Simulation summary

We ran r2SCAN+D3(BJ)-ATM on Li10Zn4O9 (P4_2/nmc, no. 137) and found that its V/N is 9 Å^3/atom.

We ran DFT-HSE06 on Y2SiCrO8 (I-4, no. 82) and found that its calculated E_gap is 2.2 eV.